Cd2Zn2HgSTe4 (#5); r2SCANh (remark: doubtful: it includes the strain energy of another functional's geometry); enthalpy of mixing ΔH_mix from the I-4 end members HgZn4STe4 and HgCd4STe4 3.245 meV atom⁻¹